Simulation summary

When PbMgCdO4 (space group Imma, No. 74) is calculated with r²SCAN, the electrons per atom (filled shells, O 2p) is 5.1 and the band centre from the valence band top (filled shells, O 2p) is -1.66 eV.
We ran r2SCAN+rVV10 on antifluorite K2ReBr6 (space group Fm-3m) and found that its distance to the next valence band of its spin is 0.19 eV.
We ran r²SCAN on MgAg3Ga7 (space group P3m1) and found that its unscreened plasma energy of free electrons is 6.68 eV, its least unscreened plasma energy over polarisations is 5.29 eV, its lowest plasmon is 12.07 eV, its plasmonic quality −ε1/ε2 at 633 nm is 1.3, its sunlight absorbed by an opaque piece is 16 % and its daylight through a 10 nm film is 14 %.
When BaPdNpO6 (space group P-31c, No. 163) is calculated with r²SCAN, the mean electron mass is 5.30 m_e.
We ran r²SCAN on DyPt3B (space group P4mm, No. 99) and found that its resistivity times mean free path along worst axis is 27.0 ×10⁻¹⁶ Ω m².
When Ca2PdScO6 (space group P21/c, No. 14) is calculated with r²SCAN, the energy of formation is -2.41 eV/atom.
We ran r²SCAN on Sr8Rh2Pd (space group P-1) and found that its states at the Fermi level is 0.56 per eV per atom.
When breithauptite (nickel antimonide) is calculated with r²SCAN, the width of hyperbolic range is 0.00 eV and the mean interband ε2 from 800 to 2500 nm is 28.
When CeNi2Al3 (space group P6/mmm, No. 191) is calculated with r²SCAN, the quadrupole coupling size (Al) is 5.46 MHz and the highest NQR line (Al) is 1.62 MHz.
When ordered In0.25Al0.75Te (space group P63mc, No. 186) is calculated with r2SCAN+rVV10, the electron mass (in the ab plane) is 0.33 m_e and the electron mass (along c) is 0.79 m_e.
When MgNi2RhC (space group P4/mmm) is calculated with r²SCAN, the interband ε2 (3 eV) is 8.7 and the interband ε2 (5 eV) is 5.4.
When Sr5Fe4MoO15 (space group C2/m, No. 12) is calculated with HSE, the theoretical band gap is 0.62 eV.
When Rh6SiB2 (space group Immm) is calculated with r²SCAN, the mean interband ε2 from 800 to 2500 nm is 53.
We ran r²SCAN on TmPd2Sn (space group Fm-3m, No. 225) and found that its bulk modulus is 126 GPa.
We ran r²SCAN on KMo3Se3 (space group P63/m, No. 176) and found that its states at the Fermi level is 0.010 per eV per atom.
We ran r²SCAN on Eu3(BO3)2 (space group C2/c, No. 15) and found that its electrons per atom (filled shells, O 2p) is 4.8 and its band centre from the valence band top (filled shells, O 2p) is -6.57 eV.
We ran r2SCAN+U on ZnCoMnF6 (space group P-31c) and found that its magnetisation is 0.22 T.
We ran r²SCAN on PdCu5Ge2 (space group Pbam) and found that its reflectance (450 nm) is 45 %, its reflectance (550 nm) is 66 %, its reflectance (633 nm) is 77 % and its reflectance (650 nm) is 79 %.
We ran r²SCAN on La2MnPt7P3 (space group I-4m2, No. 119) and found that its nearest neighbours (Pt–P) is 2.36 Å, its nearest neighbours (Mn–Pt) is 2.81 Å, its nearest neighbours (Pt–Pt) is 2.81 Å and its nearest neighbours (La–P) is 3.10 Å.
We ran r²SCAN on CrB-type yttrium monosilicide and found that its reflectance (450 nm) is 44 %, its reflectance (550 nm) is 40 %, its reflectance (633 nm) is 43 % and its reflectance (650 nm) is 42 %.
When Y2AgGa3 (space group P63/mmc) is calculated with r²SCAN, the electrons per atom (filled shells, Ga 4p) is 2.3 and the band centre from the Fermi level (filled shells, Ga 4p) is -2.76 eV.
We ran r²SCAN on La2CoIr (space group Amm2) and found that its net moment is 0.00 μB/atom.
We ran r2SCAN+rVV10 on KMgAlBr6 (space group P-31c) and found that its volume is 30.5 Å³/atom.
We ran r2SCAN+rVV10 on K3SbSe4 (space group R3c) and found that its nearest neighbours (Sb–Se) is 2.49 Å and its nearest neighbours (K–Se) is 3.24 Å.
When Ba2CaAg6 (space group P6/mmm, No. 191) is calculated with r²SCAN, the electrons per atom (filled shells, Ba 5p) is 6.0, the band centre from the Fermi level (filled shells, Ba 5p) is -14.04 eV, the electrons per atom (filled shells, Ag 4d) is 9.9 and the band centre from the Fermi level (filled shells, Ag 4d) is -4.90 eV.
When HfPoS (space group P3m1, No. 156) is calculated with r2SCAN+rVV10, the electrons per atom (filled shells, Hf 5d) is 2.8, the electrons per atom (filled shells, Po 6p) is 4.2, the band centre from the Fermi level (filled shells, Po 6p) is -2.91 eV, the electrons per atom (filled shells, S 3p) is 4.6 and the band centre from the Fermi level (filled shells, S 3p) is -4.59 eV.
We ran r²SCAN on AgZn5Al2 (space group Pbam) and found that its electrons per atom (filled shells, Ag 4d) is 9.8, its band centre from the Fermi level (filled shells, Ag 4d) is -5.84 eV, its electrons per atom (filled shells, Zn 3d) is 10, its band centre from the Fermi level (filled shells, Zn 3d) is -7.93 eV, its electrons per atom (filled shells, Al 3p) is 3.2 and its band centre from the Fermi level (filled shells, Al 3p) is -4.08 eV.
We ran r²SCAN on Sc3Pt3Zn (space group Cmcm, No. 63) and found that its mean Bader charge (Sc) is 1.65 e, its mean Bader charge (Pt) is -1.72 e and its mean Bader charge (Zn) is 0.22 e.
We ran r²SCAN on CsLiSi2O5 (space group P21, No. 4) and found that its mean Bader charge (Cs) is 0.87 e, its mean Bader charge (Li) is 0.90 e, its mean Bader charge (Si) is 3.33 e and its mean Bader charge (O) is -1.69 e.
We ran r²SCAN on U3Ni4P4 (space group Immm, No. 71) and found that its volume is 15.8 Å³/atom.
We ran r²SCAN on Sr3Pt4Ga4 (space group I-43m, No. 217) and found that its absorption of a small sphere in water (400 to 700 nm) is 26 μm²/μm³ and its absorption of a small sphere in water (700 to 1350 nm) is 5.7 μm²/μm³.
We ran r²SCAN on La2PtCu (space group Amm2, No. 38) and found that its plasma frequency is 4.33 eV, its rms Fermi velocity is 4.36 ×10⁵ m/s, its resistivity times mean free path is 12.2 ×10⁻¹⁶ Ω m², its lowest plasma frequency is 3.77 eV, its highest plasma frequency is 4.92 eV and its resistivity times mean free path along best axis is 9.21 ×10⁻¹⁶ Ω m².